| compound | system | theory | remark | adsorbate–substrate bond distance d(F–Ti) [angstrom] | Δz above the uppermost heavy atom of the adsorbate-free surface [angstrom] |
|---|---|---|---|---|---|
| bare C54-TiSi2(001) | F atom (bonded to Ti of the surface) of reacted SiMe3F (split into C3H9Si (on Si and Ti) and F (on Ti)), coverage 0.64 per nm² | r²SCAN+rVV10 | the thin slab distorts; the surface is metastable, as it has a lower form; other products may be lower | 1.81 | 1.9 |